Simulation summary

crystal	space group	case	theory	remark	result
cubic boron monophosphide	-	Ag_B defect	DD-RSH-CAM	-	emission width at 300 K (hole capture at charge -1) 0.22 eV
near-interface trivalent silicon (two Si back bonds, one O back bond), HfO₂ on Si(001)	-	0.4 Å into the Si from interface 1, the upper (001) face of Si against HfO2, total charge 0, reaction: Si• + HCl → Si-Cl + H	DFT-HSE06	one path at one site in one model; the released atom ends up bonded, not free; an end point may not be fully relaxed; the path dips below its start; the path dips below its end; the products have a lower arrangement; not checked against measurements	reaction energy (final less initial state) -0.69 eV
near-interface V_O, SiO₂ on Si-strained Si₀.₇₅Ge₀.₂₅(001)	-	2.0 Å into the amorphous SiO2 from interface 1, total charge +1, reaction: among the atoms of Si-H-Si, a step that breaks Si-H and forms Si-Si and O-H	r2SCAN + transition-state theory with a kT/h prefactor	one path at one site in one model; a more direct path may be much lower; the products have a lower arrangement; not checked against measurements	log10 of the zero-point-corrected reverse rate per second (at 125 °C) -5.6; log10 of the zero-point-corrected reverse rate per second (at 400 °C) 2.2
α-quartz silicon dioxide	P3₂21	Te_O defect, charge +1, spin 1/2, about C1 symmetry, nucleus: O with 2 Si at 1.60 to 1.62 Å, 3.07 Å from the atom with the most spin	PBEsol on HSE06 geometries	-	isotropic ¹⁷O hyperfine coupling a -5.07 MHz; axial ¹⁷O hyperfine coupling b (A∥ = a + 2b) -4.15 MHz; quadrupole coupling eQVzz/h of ¹⁷O -4.64 MHz; net spin on the atom (in its Voronoi cell) 0.029 electrons
Pt(PF3) adsorbed on Pt(111)	-	-	rev-vdW-DF2	this method missed its lab check	formation energy (against Pt(s), HF(g), PH3(g) and H2(g)) -2.23 eV
encounter complex in the gas-phase silyl-transfer reaction between AlCl₃ and Si₂Cl₆ yielding Al(SiCl₃)Cl₂ and SiCl₄	-	spin singlet	r2SCAN-D4//ωB97X-D3(BJ)	not checked against measurements	enthalpy at 298 K relative to the separated reactants -29.2 kJ/mol
pristine rutile SnO₂(110) after substitution of 2 Br for each of 0.8 O/nm²	-	in-plane supercell area: 1.29 nm2	r2SCAN+rVV10	sensitive to the slab's thickness	shift of the vacuum level from the unmodified surface (against the potential deep in the slab) 0.07 eV
nickel interstitial in amorphous ZrSiO₄	-	charge: +2, configurational average over supercells	DFT-r2SCAN	a learned potential made the glass	Bader charge of Ni (at the start of migration) 1.31 e; net spin moment (at the start of migration) 2 μB; distance from Ni to its nearest atom (at the start of migration) 1.89 Å; strain energy of the glass (at the start of migration) 2.25 eV
NbAs	I41md	free-standing 2.95 nm thick (001) film, 20 atomic layers, unlike faces with the top one Nb-terminated, 300 K, current along the more conductive in-plane <100> axis, by projection on atomic spheres	DFT-r2SCAN	magnetic here, unlike the bulk, perhaps spuriously	share of the ballistic conductance carried by surface states (over 75% of their weight within 5 Å of the surface) 41 %
clean Cu(110) + 8.4 Br/nm²	-	recoil ejection of Br from the surface, PKA: Br with 5 Br–Cu bonds to the surface, depth from topmost atom: 0.16 Å, direction: outward normal, cell: 0.72 nm², temperature: 0 K	r2SCAN molecular dynamics	this method missed its lab check on differences between elements' cohesive energies; the fragment may still share charge with the slab where its flight was stopped; may be off, as the trajectory didn't conserve energy well; from the kinematics of one elastic head-on hit from behind, so not a sputtering threshold	minimum He ion energy to give the threshold recoil 17.3 eV; minimum Ne ion energy to give the threshold recoil 4.88 eV; minimum Ar ion energy to give the threshold recoil 3.53 eV; minimum Kr ion energy to give the threshold recoil 3.14 eV; minimum Xe ion energy to give the threshold recoil 3.34 eV; minimum electron energy to give the threshold recoil 104 keV
gaseous AsMe3	-	name: trimethylarsine	G0W0@ωB97X-D3(BJ)//ωB97X-D3(BJ)	-	binding energy of occupied level 1 (counted from the highest, with levels of like energy grouped) 8.7 eV; binding energy of occupied level 2 (counted from the highest, with levels of like energy grouped) 11.1 eV; binding energy of occupied level 3 (counted from the highest, with levels of like energy grouped) 13.9 eV; binding energy of occupied level 4 (counted from the highest, with levels of like energy grouped) 14.6 eV; binding energy of occupied level 5 (counted from the highest, with levels of like energy grouped) 14.9 eV; binding energy of occupied level 6 (counted from the highest, with levels of like energy grouped) 17.6 eV
tin at a Σ7 (321)[1̄11] symmetrical tilt grain boundary in body-centered cubic molybdenum	-	taking the place of molybdenum atoms, 1.08 solute atoms per square nanometre	r2SCAN + Landauer transport	this method missed its lab check on pure metals' clean boundaries; may not be converged	specific resistance added to the clean boundary's 0.060 fΩ m²; specific resistance 0.827 fΩ m²; mean electron reflection probability 49.6 %; Landauer conductance per area 0.6005 ×10¹⁵ S/m²
a-In-Ga-O (cation ratio In:Ga = 1:2)	-	O atom (bonded to 1 In and 2 Ga; 2.76 Å from the defect) at interstitial H (charge -1; as H on metal; nearest metals Ga at 1.5 Å, In at 2.7 Å, Ga at 2.8 Å, Ga at 3.5 Å and Ga at 3.6 Å)	DFT-r2SCAN	not checked against measurements; a learned potential made the glass; usually not the lowest form at this charge; includes a lasting rearrangement of the glass; without the cell's charged background, about 0.2 eV higher per unit of positive charge; with the core hole its sign may differ	initial-state O 1s binding-energy shift (relative to its element's mean in the defect-free film) 0.19 eV; initial-state O 1s binding-energy shift (relative to the same atom without the defect) -0.21 eV
hafnium zirconate	Pc	Mg_Hf–V_O center, O site, 2 Hf + 1 Zr neighbours at a mean 2.11 Å, net moment 0 μB at charge 0 and 1 μB at charge -1	DFT-HSE06	such barriers missed their lab check, and real ones can be far lower	Marcus capture barrier (electron capture at charge 0) 0.00 eV
tetragonal SrTiO3	I4/mcm	Mn on Ti's site, charge -1, spin 2, about C1 symmetry, nucleus: Mn with 6 O at 1.92 to 2.10 Å, part of the defect and with the most spin	PBEsol on HSE06 geometries	transition-metal guests' couplings missed their lab check; some of the distortion may be the host's own; the orbital term is left out, and may be large	isotropic ⁵⁵Mn hyperfine coupling a -113 MHz; axial ⁵⁵Mn hyperfine coupling b (A∥ = a + 2b) 28.9 MHz
amorphous indium gallium zinc oxide with an atomic ratio of In:Ga:Zn = 2:1:2	-	Zn atom (bonded to 4 O; 3.78 Å from the defect) at an O vacancy (charge +2; the missing O was bonded to 2 In and 1 Zn; nearest metals In at 2.3 Å, Zn at 2.6 Å, Zn at 2.8 Å, In at 2.9 Å and Zn at 3.2 Å)	DFT-r2SCAN	such values missed their lab check; a learned potential made the glass	quadrupole coupling C_Q of ⁶⁷Zn 30.3 MHz; field-gradient asymmetry η 0.15